DFT results

compound; symmetry; system; functional; remark; result
Ba3Au2In7; R-3m, no. 166; Ga replacing Au (GaAu), dopant: Ga, 25%; DFT-r2SCAN; -; "cell parameter a 6.395 Å; cell length c 28.94 Å; mean distance between the dopant and its 6 nearest neighbours 2.889 Å; volume change per atom 0.453 %"
V4CuAgGa2; Pm, no. 6; -; MACE-MPA-0 (machine-learned potential); -; mean atomic volume 14 Å3/atom
Mg3Y3Au2Ga; P-62m, no. 189; -; r2SCAN-L; doubtful; D(E) averaged from about 0.2 eV below to about 0.2 eV above E_F 0.614 states/eV per atom
K2TiNbO6; P4mm, no. 99; neutral K vacancy (VK) (site 1 of 2), 30-atom host supercell; DFT-HSE06; -; "D(E) averaged from about 0.4 eV below to about 0.4 eV above E_F 0.101 states/eV per atom; spin polarization near E_F -77.07 %; total spin magnetic moment of the cell 3.999 μB; maximum atom-resolved spin moment 0.725 μB"
strontium pyroniobate; C2/m, no. 12; (110) facet, film thickness 16.9 Å; DFT-r2SCAN; -; specific surface energy 0.6 J m⁻²
ordered Ta0.75Nb0.25AsSe; C2, no. 5; -; DFT-r2SCAN; doubtful: the cell and its end members may not have kept one structure; energy relative to the composition-weighted average of TaAsSe and NbAsSe in their Immm forms -1.025 meV per atom
Y2IrIn; P4/mmm, no. 123; Hg replacing In (HgIn), 1 in every 8 substituted; DFT-r2SCAN; -; substitution energy E_sub 0.1 eV
Pt5Al; Cmmm, no. 65; -; DFT-HSE06; -; D(E) averaged from about 0.2 eV below to about 0.2 eV above E_F 0.582 states/eV per atom